Simulation summary

According to LDA, the (110) facet of galena (PbS) in Fm$\bar{3}$m (18.8 Å thick) has a work function of 4.45 eV. Experimentally, PbS (Fm-3m) has a work function of 4.8 eV.

At the PBE level, a nanosheet of NbS$_2$ in P6$_3$/mmc (1 layer thick) shows a work function of 6.14 eV.

At the r2SCAN level, the (11-20) surface of MnCo in P-6m2 (7.3 Å film) (remark: doubtful) shows a work function of 4.44 eV.

According to HSE06, the (100) facet of Al$_2$Ru in I4/mmm (7.9 Å thick) has a work function of 4.30 eV.